{"formula": "Au1 Cd2 Ga1 Te4", "sg": "I-42m, #121", "xc": "HSE06+D3", "magnetic moment per atom [μB per atom]": 0.0}
{"formula": "TiNbO4", "sg": "C2/m", "xc": "r2SCAN+U", "magnetic moment per atom [μB per atom]": 0.0}